Simulation summary

non-crystalline InGaZnO4 formed by cooling at 270 kelvin per picosecond, O atom (bonded to 1 In and 3 Ga; 3.17 Å from the defect) at an O vacancy (charge +2; the missing O was bonded to 1 In and 2 Ga; nearest metals Ga at 2.1 Å, In at 2.2 Å, Ga at 2.4 Å, Zn at 3.0 Å and Ga at 3.0 Å) / LAK on r2SCAN geometries (remark: such values missed their lab check; a learned potential made the glass; includes a lasting rearrangement of the glass) / ¹⁷O C_Q -2.82 MHz